DFT results

orthorhombic ZnYCsSe3 in Cmcm by DFT-LDA -> calculated band gap 1.96 eV; vs experiment: band gap = 2.41 eV (orthorhombic, single crystal, (010) face)
B4PAsSb2 in Amm2, +1.5% biaxial strain in the (010) plane by r²SCAN -> longest distance from Sb to its first shell of neighbours 2.266 Å, strain normal to the (010) plane -0.389 %
Ru3Pt2Ni in P4/mmm by r²SCAN -> volume 13.6 Å³/atom
hexagonal PtLi5 in P-62m by GGA-PBEsol -> elastic constant C33 78.22 GPa, elastic constant C44 13.29 GPa, Poisson's ratio (Hill average) 0.321, longitudinal speed of sound in a polycrystal 3.483 km/s, transverse speed of sound in a polycrystal 1.789 km/s, elastic Debye temperature 242.1 K
monoclinic Li2SiSeS2 in Cc by r²SCAN -> highest zone-centre vibration of the computed cell 587.3 cm⁻¹, energy of mixing from Li2SiSe3 and Li2SiS3 in the Cc structure -10.09 meV/atom
BaSrTeBr2 in P2/m by rVV10 -> volume 39.2 Å³/atom
rhombohedral Al3Ga2P2As3 in R3m by GGA-PBEsol -> energy of formation -0.42 eV/atom
tetragonal Ru5Ta in P4/mmm, cell parameters taken from TaCu5 by GGA-PBEsol -> resistivity times mean free path, ρλ (along c) 8.629 10⁻¹⁶ Ω m²